Q: What does r2SCAN on HSE06 geometries give for the Mg_Si–Hf_Si pair in alpha-quartz silicon(IV) oxide (charge -1, spin 1/2, about C1 symmetry, nucleus: Si with 4 O at 1.58 to 1.64 Å, 3.32 Å from the atom with the most spin) (remark: HSE06, which gave the structure, may spread the hole too far; the isotropic part lacks core polarization)?
A: The isotropic ²⁹Si hyperfine coupling a is 11.5 MHz and the axial ²⁹Si hyperfine coupling b (A∥ = a + 2b) is -0.90 MHz.